Computed values

crystal & symmetry & case & method & remark & result \\
\hline
4H-silicon carbide & - & complex of C on the Si site and Mg incorporated on the Si sublattice (C_Si–Mg_Si), 4H polytype, charge -1, spin 1/2, on the quasi-cubic site of Si and the quasi-cubic site of Si, about C1 symmetry, nucleus: C with 3 Si at 1.82 to 1.83 Å and 1 Mg at 2.08 Å, 3.42 Å from the atom with the most spin & DFT-HSE06 & rough, as it's sensitive to the k-mesh & A_iso(¹³C) 5.26 MHz; dipolar part of the ¹³C hyperfine interaction, (A∥ − A_iso)/2 2.95 MHz \\
C & Fd-3m & Zr on C's site, charge +1, spin 1/2, about Cs symmetry, nucleus: C with 4 C at 1.51 to 1.54 Å, 3.61 Å from the atom with the most spin, mean of 2 alike & DFT-HSE06 & - & A_iso(¹³C) 7.35 MHz; dipolar part of the ¹³C hyperfine interaction, (A∥ − A_iso)/2 1.41 MHz; Voronoi spin population of the atom 0.010 electrons; s-orbital spin population in the atom's PAW sphere 0.001 electrons; site-projected net spin of p character (PAW sphere) 0.006 electrons \\